{"formula": "Ca2Au", "sg": "#62", "xc": "r2SCAN", "states at the Fermi level [per eV per atom]": 0.70}
{"formula": "La4As3", "sg": "I-43d", "xc": "r2SCAN+rVV10", "states at the Fermi level [per eV per atom]": 1.05}
{"formula": "SrZnAl", "sg": "#12", "xc": "r2SCAN", "states at the Fermi level [per eV per atom]": 0.54}
{"formula": "CaScPt", "sg": "#62", "xc": "r2SCAN", "states at the Fermi level [per eV per atom]": 0.87}
{"formula": "Ta2Pd9Te", "sg": "#123", "xc": "r2SCAN", "states at the Fermi level [per eV per atom]": 0.20}
{"formula": "Ca3NiP2", "sg": "#62", "xc": "r2SCAN", "states at the Fermi level [per eV per atom]": 0.12}
{"formula": "Ta2Ni7", "sg": "#12", "xc": "r2SCAN", "states at the Fermi level [per eV per atom]": 0.61}
{"formula": "CuTe", "sg": "P4/nmm", "xc": "r2SCAN+rVV10", "states at the Fermi level [per eV per atom]": 0.51}
{"formula": "MnRhTe4", "sg": "#10", "xc": "r2SCAN+rVV10", "states at the Fermi level [per eV per atom]": 0.35}
{"formula": "MnCo8", "sg": "I4/mmm", "xc": "r2SCAN", "states at the Fermi level [per eV per atom]": 0.59}
{"formula": "Ni4Zn", "sg": "#166", "xc": "r2SCAN", "states at the Fermi level [per eV per atom]": 1.00}
{"formula": "Y4Ru3Zn", "sg": "#123", "xc": "r2SCAN", "states at the Fermi level [per eV per atom]": 0.51}
{"formula": "Ti4GaPN2", "sg": "#187", "xc": "r2SCAN", "states at the Fermi level [per eV per atom]": 0.32}
{"formula": "Sr2Au7Ga", "sg": "#115", "xc": "r2SCAN", "states at the Fermi level [per eV per atom]": 0.38}
{"formula": "Th4OsRhTe2", "sg": "#10", "xc": "r2SCAN+rVV10", "states at the Fermi level [per eV per atom]": 0.52}
{"formula": "Sc5Zn2Te", "sg": "#140", "xc": "r2SCAN", "states at the Fermi level [per eV per atom]": 0.59}
{"formula": "Ag3ZnGaAl", "sg": "#11", "xc": "r2SCAN", "states at the Fermi level [per eV per atom]": 0.27}
{"formula": "TiMo2Ge6", "sg": "#21", "xc": "r2SCAN", "states at the Fermi level [per eV per atom]": 0.32}
{"formula": "Sc6Au5", "sg": "#71", "xc": "r2SCAN", "states at the Fermi level [per eV per atom]": 0.74}
{"formula": "Ta6RhPt5", "sg": "#71", "xc": "r2SCAN", "states at the Fermi level [per eV per atom]": 0.53}
{"formula": "CaAu3Ge", "sg": "#107", "xc": "r2SCAN", "states at the Fermi level [per eV per atom]": 0.36}
{"formula": "Sc3MoC3", "sg": "#63", "xc": "r2SCAN", "states at the Fermi level [per eV per atom]": 0.53}
{"formula": "Pd6Ag2S", "sg": "#225", "xc": "r2SCAN", "states at the Fermi level [per eV per atom]": 0.30}
{"formula": "CaAg3Zn2", "sg": "P63/mmc", "xc": "r2SCAN", "states at the Fermi level [per eV per atom]": 0.32}
{"formula": "LaCoCuAl5", "sg": "Imm2", "xc": "r2SCAN", "states at the Fermi level [per eV per atom]": 0.37}
{"formula": "BaCu4SbAs2", "sg": "#123", "xc": "r2SCAN", "states at the Fermi level [per eV per atom]": 0.34}
{"formula": "Y2Ag2Al3", "sg": "#63", "xc": "r2SCAN", "states at the Fermi level [per eV per atom]": 0.61}
{"formula": "Ni2TaIn", "sg": "P4/mmm", "xc": "r2SCAN", "states at the Fermi level [per eV per atom]": 0.44}
{"formula": "MgPtZn11", "sg": "C2/m", "xc": "r2SCAN", "states at the Fermi level [per eV per atom]": 0.29}
{"formula": "SrAu", "sg": "Cmcm", "xc": "r2SCAN", "states at the Fermi level [per eV per atom]": 0.62}
{"formula": "TmCo5P3", "sg": "#62", "xc": "r2SCAN", "states at the Fermi level [per eV per atom]": 0.38}
{"formula": "Ba6MgZn2", "sg": "#71", "xc": "r2SCAN", "states at the Fermi level [per eV per atom]": 0.79}